Computed values

- baddeleyite-type hafnia, complex formed by a substitutional tin impurity at the hafnium site and a native oxygen interstitial, charge -1, spin 1/2, about C1 symmetry, nucleus: Sn with 7 O at 2.03 to 2.29 Å, part of the defect, 3.62 Å from the atom with the most spin: r2SCAN on HSE06 geometries (remark: this charge is never the stable one) net spin within the atom's Voronoi cell 0.000 electrons
- C (space group Fd-3m), Be on C's site next to Mg on C's site, charge +1, spin 1/2, about Cs symmetry, nucleus: C with 3 C at 1.48 to 1.52 Å and 1 Mg at 2.02 Å, with the most spin, mean of 2 alike: r2SCAN on HSE06 geometries net spin within the atom's Voronoi cell 0.370 electrons